Simulation summary

| Crystal | Symmetry | Case | Method | Result |
|---|---|---|---|---|
| post-perovskite MgSiO₃ | - | -3% (001) biaxial strain | DFT-HSE06 | longest Si bond length in the first coordination shell 1.802 Å; ε_zz (z normal to the (001) plane) 1.280 % |
| rhombohedral Mg2 Pb3 S3 Se2 | R-3m, no. 166 | - | DFT-r2SCAN | lowest photon energy hν with α ≥ 10 μm⁻¹ 2.595 eV; optical reflectance for 589 nm light 33.84 %; index of refraction at 589 nm 3.780; extinction coefficient at 589 nm 0.065; index of refraction at 193 nm 1.259; extinction coefficient at 193 nm 1.612 |
| tetragonal In2 K1 O1 P2 Rb1 | I4mm, no. 107 | - | DFT-PBEsol | E_f -0.55 eV/atom |
| trigonal ordered AgCl₀.₅I₀.₅ | P3m1, no. 156 | under uniaxial strain of +0.5% in the [11-20] direction | DFT (LDA) | strain energy -0.021 meV/atom; stress along the uniaxial loading direction (positive for tension) 0.029 GPa |
| 2H-TaSe2 | P63/mmc | +2.4% uniaxial strain along [1-100] | r2SCAN+D3(BJ) | near-Fermi-level density of states (DOS, window half-width ≈ 0.2 eV) 0.788 states/eV per atom; strain energy 5.725 meV/atom; stress along the uniaxial loading direction (positive for tension) 3.492 GPa |
| hexagonal NbCo₂ intermetallic | P6₃/mmc, no. 194 | - | DFT-HSE06 | magnetic moment 1.40 μB per atom |
| RuCoCuAl | P4mm | - | DFT-r2SCAN | atomic volume 12.3 Å³/atom |
| MnAg2 | C2/m | +1% biaxial strain in the (010) plane | PET-OMat-S (machine-learned potential) | atomic volume 17.1 Å³/atom |